Calculated properties

Q: What does HSE06@PBE give for the (100) monoclinic aluminum orthoniobate surface (17.4 Å film)?
A: The ionization energy is 8.92 eV.

Task: estimate the PBE+D3(BJ) result for the (100) ordered In0.8Al0.2P surface (space group I-4) (9.3 Å film).
Answer: ionization energy 4.38 eV